{"compound": "Cu2SiSe3", "space_group": "Cc", "method": "HSEsol", "net moment [μB per atom]": 0.00}
{"compound": "Li4PtZnGe2", "space_group": "R3m", "method": "r2SCAN", "net moment [μB per atom]": 0.00}
{"compound": "NbSbO4", "space_group": "Pnc2", "method": "r2SCAN+U", "net moment [μB per atom]": 0.00}
{"compound": "SnTe2", "space_group": "P-3m1", "method": "r2SCAN+rVV10", "net moment [μB per atom]": 0.00}
{"compound": "KCu4Br5", "space_group": "I-4", "method": "r2SCAN+rVV10", "net moment [μB per atom]": 0.00}
{"compound": "V3GaB4", "space_group": "P-6m2", "method": "PBE", "net moment [μB per atom]": 0.00}
{"compound": "CuBe3", "space_group": "R3m", "method": "PBE", "net moment [μB per atom]": 0.00}
{"compound": "HgTe", "space_group": "P2/c", "method": "r2SCAN+rVV10", "net moment [μB per atom]": 0.00}